crystal	case	functional	remark	activation barrier (from the adsorbed state) [eV]	transition-state energy (relative to the separated reactants) [eV]	reverse barrier (from the adsorbed products) [eV]
α-cristobalite SiO₂(101) with single silanols (one OH per surface Si) at 4.9 per nm²	reaction O-Si(nPr)(OMe)2* + H2O → O-Si(nPr)(OH)(OMe)* + MeOH (co-reactant's ligand exchange; following O-H* + Si(nPr)(OMe)3 → O-Si(nPr)(OMe)2* + MeOH; the grafted Si is bonded to one O of the surface), 1.63 nm² slab cell	ωB97M-V//r²SCAN+rVV10 with a CCSD(T) cluster correction	r2SCAN+rVV10 missed its lab check on barriers; a higher saddle may lie on the way	1.54	0.88	1.27